[r²SCAN] NiZr4 in No. 2: elastic tensor component C45 = 1.2 GPa, elastic tensor component C46 = -2.8 GPa, elastic tensor component C56 = 0.1 GPa
[r²SCAN] Zr3Cu2Al4 in C2/m: elastic tensor component C46 = 8.4 GPa
[r²SCAN] InNb10Sn3Ta2 in No. 47: resistivity × MFP, worst axis = 14.2 ×10⁻¹⁶ Ω m²
[r²SCAN] Cu8MgY3 in No. 160: spectral extent of optical hyperbolicity = 0.00 eV, average imaginary part of the interband relative permittivity (800–2500 nm) = 46
[r²SCAN] Au6Pd5Ti in No. 65: main component V_zz of the EFG tensor at Ti = -0.72 ×10²¹ V/m², η of the EFG at Ti = 0.95, abs(C_Q) for Ti = 4.28 MHz, maximum titanium nuclear quadrupole resonance (NQR) frequency = 0.828 MHz
[r2SCAN+U] BaCoF6Zn in No. 15: elastic tensor component C46 = -12.3 GPa
[r²SCAN] AlCaNi in No. 62: resistivity × MFP, worst axis = 40.7 ×10⁻¹⁶ Ω m²
[r2SCAN+rVV10] Ba2BiNa3Sb2Sr in No. 38: main component V_zz of the EFG tensor at Sb = 3.30 ×10²¹ V/m², η of the EFG at Sb = 0.99, abs(C_Q) for Sb = 43.3 MHz, maximum antimony nuclear quadrupole resonance (NQR) frequency = 11.5 MHz
[r²SCAN] B2Cr2Mn in No. 127: average volume per atom = 9 Å3/atom
[HSE] Cs2VF4 in I4/mmm: magnitude of the largest V magnetic moment within atomic spheres = 2.27 μB
[r²SCAN] Si4Tb2Ti3 in No. 92: average imaginary part of the interband relative permittivity (800–2500 nm) = 31
[r²SCAN] Fe8MgNb3 in No. 160: enthalpy of formation = 0.0 eV/atom
[r2SCAN+rVV10] Rb3Tl2Br9 in P-3m1: effective mass of conduction electrons within the a–b plane = 0.17 m_0, electron effective mass along c = 0.16 m_0
[r²SCAN] F6LiMgTl in No. 102: closest Mg–F contact distance = 1.98 Å, closest Li–F contact distance = 2.05 Å, closest Tl–F contact distance = 2.16 Å
[r²SCAN] yttrium diselenide (YSe2) in No. 129: main component V_zz of the EFG tensor at Y = -1.68 ×10²¹ V/m², η of the EFG at Y = 0.00
[r²SCAN] Cu2F7Tl3 in No. 139: total magnetic moment per atom = 0.0 μB per atom